First-principles data

r2SCAN+rVV10 run on amorphous Si–Al–P–O (13.3 at.% Si, 10 at.% Al, 10 at.% P and 66.7 at.% O) (remark: a learned potential made the glass) finished: site-averaged Al Born charge = 2.79 e, site-averaged O Born charge = -1.59 e, site-averaged P Born charge = 3.53 e, site-averaged Si Born charge = 3.26 e
r2SCAN+rVV10 run on amorphous Al–O–N (45.5 at.% Al, 27.3 at.% O and 27.3 at.% N) (remark: a learned potential made the glass) finished: site-averaged Al Born charge = 2.65 e, site-averaged N Born charge = -2.35 e, site-averaged O Born charge = -2.07 e
r2SCAN+rVV10 run on amorphous In–Sn–O (37.6 at.% In, 2 at.% Sn and 60.4 at.% O) (remark: a learned potential made the glass) finished: site-averaged In Born charge = 3.27 e, site-averaged O Born charge = -2.17 e, site-averaged Sn Born charge = 3.98 e
r2SCAN+rVV10 run on amorphous GeTeS (atomic ratio Ge:Te:S = 46:14:40) (remark: a learned potential made the glass) finished: site-averaged Ge Born charge = 2.28 e, site-averaged S Born charge = -2.16 e, site-averaged Te Born charge = -1.39 e
r2SCAN+rVV10 run on amorphous GeTeSe (atomic ratio Ge:Te:Se = 28:60:12) (remark: a learned potential made the glass) finished: site-averaged Ge Born charge = 2.15 e, site-averaged Se Born charge = -1.94 e, site-averaged Te Born charge = -0.59 e
r2SCAN+rVV10 run on amorphous AsSbSe (atomic ratio As:Sb:Se = 50:14:36) (remark: a learned potential made the glass) finished: site-averaged As Born charge = 0.46 e, site-averaged Sb Born charge = 2.56 e, site-averaged Se Born charge = -1.64 e
r2SCAN+rVV10 run on amorphous Ga–Sn–In–Zn–O (14.3 at.% Ga, 9.5 at.% Sn, 7.9 at.% In, 7.9 at.% Zn and 60.3 at.% O) (remark: a learned potential made the glass) finished: site-averaged Ga Born charge = 2.98 e, site-averaged In Born charge = 3.27 e, site-averaged O Born charge = -2.05 e, site-averaged Sn Born charge = 3.95 e, site-averaged Zn Born charge = 2.15 e
r2SCAN+rVV10 run on amorphous Si–Mg–O–N (33.9 at.% Si, 6.5 at.% Mg, 30.4 at.% O and 29.2 at.% N) (remark: a learned potential made the glass) finished: site-averaged Mg Born charge = 2.12 e, site-averaged N Born charge = -2.20 e, site-averaged O Born charge = -1.87 e, site-averaged Si Born charge = 3.16 e
r2SCAN+rVV10 run on amorphous Si–B–Ti–O (18 at.% Si, 16.2 at.% B, 1.8 at.% Ti and 64 at.% O) (remark: a learned potential made the glass; the cells have voids) finished: site-averaged B Born charge = 2.26 e, site-averaged O Born charge = -1.61 e, site-averaged Si Born charge = 3.31 e, site-averaged Ti Born charge = 3.76 e
r2SCAN+rVV10 run on amorphous Sn62Ga26W12 oxide (remark: a learned potential made the glass) finished: site-averaged Ga Born charge = 3.10 e, site-averaged O Born charge = -2.03 e, site-averaged Sn Born charge = 4.15 e, site-averaged W Born charge = 5.69 e
r2SCAN+rVV10 run on amorphous Si–Al–P–O (17.6 at.% Si, 9.5 at.% Al, 6.8 at.% P and 66.2 at.% O) (remark: a learned potential made the glass) finished: site-averaged Al Born charge = 2.70 e, site-averaged O Born charge = -1.58 e, site-averaged P Born charge = 3.45 e, site-averaged Si Born charge = 3.17 e
r2SCAN+rVV10 run on amorphous Zr–Hf–O (31 at.% Zr, 2.3 at.% Hf and 66.7 at.% O) (remark: a learned potential made the glass) finished: site-averaged Hf Born charge = 5.02 e, site-averaged O Born charge = -2.59 e, site-averaged Zr Born charge = 5.19 e
r2SCAN+rVV10 run on amorphous Hf57Al43 oxide (remark: a learned potential made the glass) finished: site-averaged Al Born charge = 3.00 e, site-averaged Hf Born charge = 4.79 e, site-averaged O Born charge = -2.26 e
r2SCAN+rVV10 run on amorphous Si–La–O (21.7 at.% Si, 13.9 at.% La and 64.3 at.% O) (remark: a learned potential made the glass) finished: site-averaged La Born charge = 4.01 e, site-averaged O Born charge = -1.96 e, site-averaged Si Born charge = 3.24 e
r2SCAN+rVV10 run on amorphous Y37Si33Al30 oxynitride with 15% N (remark: a learned potential made the glass) finished: site-averaged Al Born charge = 2.71 e, site-averaged N Born charge = -2.31 e, site-averaged O Born charge = -2.03 e, site-averaged Si Born charge = 3.14 e, site-averaged Y Born charge = 3.66 e
r2SCAN+rVV10 run on amorphous GeTe (atomic ratio Ge:Te = 23:77) (remark: a learned potential made the glass) finished: site-averaged Ge Born charge = 2.02 e, site-averaged Te Born charge = -0.60 e